[r2SCAN+rVV10] ScCr3Se4S2 [C2/m, no. 12]: net spin moment = 0.0 μB/atom
[r2SCAN] cubic strontium magnesium tungstate: net spin moment = 0.0 μB/atom
[r2SCAN+rVV10] KSrGaH6 [F-43m, no. 216]: net spin moment = 0.0 μB/atom
[r2SCAN] Au3PbBi2 [P-6m2, no. 187]: net spin moment = 0.0 μB/atom
[r2SCAN+rVV10] Pt2Zn2SnSb [P-4m2, no. 115]: net spin moment = 0.0 μB/atom
[PBEsol] copper(II) selenide [F-43m, no. 216]: net spin moment = 0.0 μB/atom
[r2SCAN+rVV10] Sr2Mg7As6 [P2/m, no. 10]: net spin moment = 0.0 μB/atom
[r2SCAN+rVV10] BaSrTaSbO6 [R3, no. 146]: net spin moment = 0.0 μB/atom
[r2SCAN] Li2CaMg2Cd5 [P4/mmm, no. 123]: net spin moment = 0.0 μB/atom
[PBE] Hg3Ge [R-3m, no. 166]: net spin moment = 0.0 μB/atom
[r2SCAN+rVV10] Au2BrCl [P42cm]: net spin moment = 0.0 μB/atom
[r2SCAN] Sr2Ti3O8 [Cmm2, no. 35]: net spin moment = 0.0 μB/atom